Computed values

[GGA-PBE] W2AuAl5 (P4/mmm, no. 123): lattice constant a = 3.895 Å, lattice constant c = 8.293 Å, density = 9.235 g/cm³, mean distance to the nearest neighbour = 2.754 Å, shortest distance from Au to its first shell of neighbours = 2.754 Å, longest distance from Au to its first shell of neighbours = 2.816 Å
[rev-vdW-DF2] TaReS4 (P-6m2, no. 187), at 2 gigapascals: lattice constant a = 3.257 Å, lattice constant c = 11.60 Å, density = 7.721 g/cm³, mean distance to the nearest neighbour = 2.428 Å, mean distance from the Ta site to its 6 nearest neighbours = 2.458 Å
[GGA-PBEsol] rock-salt lanthanum phosphide (Fm-3m, no. 225): lattice constant a = 5.974 Å, density = 5.293 g/cm³, mean distance to the nearest neighbour = 2.987 Å; vs lab value: a = 6.013 Å (NaCl type), density = 5.22 g/cm³
[GGA-PBEsol] Fe3Mn6GeSi2 (P-3m1, no. 164), (0001)-plane biaxial strain: -0.75%: lattice constant a = 3.905 Å, lattice constant c = 9.686 Å, density = 8.127 g/cm³, mean distance to the nearest neighbour = 2.390 Å, shortest distance from Mn to its first shell of neighbours = 2.385 Å, longest distance from Mn to its first shell of neighbours = 2.820 Å
[GGA-PBE] Pd6Ge2Si (P-62m), +3.6% biaxial strain in the (0001) plane: lattice constant a = 6.939 Å, lattice constant c = 3.276 Å, density = 9.870 g/cm³, mean distance to the nearest neighbour = 2.561 Å, shortest distance from Si to its first shell of neighbours = 2.455 Å, longest distance from Si to its first shell of neighbours = 2.685 Å
[PBE+D3(BJ)] Ga2TeS (P-6m2): lattice constant a = 3.849 Å, lattice constant c = 16.00 Å, density = 4.837 g/cm³, mean distance to the nearest neighbour = 2.472 Å, shortest distance from S to its first shell of neighbours = 2.421 Å, longest distance from S to its first shell of neighbours = 2.421 Å
[GGA-PBEsol] K4Cl3Br (R-3m, no. 166): lattice constant a = 4.466 Å, lattice constant c = 43.83 Å, density = 2.254 g/cm³, mean distance to the nearest neighbour = 3.147 Å, shortest distance from K to its first shell of neighbours = 3.134 Å, longest distance from K to its first shell of neighbours = 3.239 Å
[GGA-PBE] In3P2As (Imm2, no. 44): lattice constant a = 4.269 Å, lattice constant b = 12.80 Å, lattice constant c = 6.029 Å, density = 4.852 g/cm³, mean distance to the nearest neighbour = 2.595 Å
[PBE+U] BaMn4O8 (I4/m): lattice constant a = 9.750 Å, lattice constant c = 3.158 Å
[GGA-PBEsol] RbLiTa2O6 (P4/mmm, no. 123): lattice constant a = 5.631 Å, lattice constant c = 3.976 Å, density = 7.247 g/cm³, mean distance to the nearest neighbour = 2.152 Å
[GGA-PBEsol] Ta3VSe10 (Cm, no. 8): lattice constant a = 12.30 Å, lattice constant b = 6.588 Å, lattice constant c = 10.94 Å, density = 5.835 g/cm³, mean distance to the nearest neighbour = 2.394 Å, β of the conventional cell = 117.3 °
[GGA-PBE] NaLiMn2S4 (Pm, no. 6): lattice constant a = 6.609 Å, lattice constant b = 3.887 Å, lattice constant c = 6.799 Å, density = 2.548 g/cm³, mean distance to the nearest neighbour = 2.304 Å, β of the conventional cell = 90.77 °